DFT results

transition-state theory on HSE06-D3(BJ)//r2SCAN+rVV10 predicts that H2 adsorbed on O-Ru(cymene)(chd·H)*-decorated amorphous HfO₂ (6.7 OH per nm²), made by O-H* + Ru(cymene)(chd) → O-Ru(cymene)(chd·H)* (1.19 nm² cell) (remark: not checked against measurements; one patch of a glass that a learned potential made) has a lg(k_des/s⁻¹), molecular desorption, T = 150 °C of 12.8, a lg(k_des/s⁻¹), molecular desorption, T = 250 °C of 12.9, a lg(k_des/s⁻¹), molecular desorption, T = 350 °C of 13.0 and a lg(k_des/s⁻¹), molecular desorption, T = 450 °C of 13.1.
transition-state theory on optB88-vdW//r2SCAN+rVV10 gives dicarbonyl(cyclopentadienyl)(ethyl)ruthenium adsorbed on a full inhibitor layer of aniline (bound by aniline → C6H6N* + ½ H2; 4.5 per nm²) on clean TiN (100) facet (1.78 nm² cell) (remark: not checked against measurements; with estimated vibrations) a lg(k_des/s⁻¹), molecular desorption, T = 150 °C of 12.1.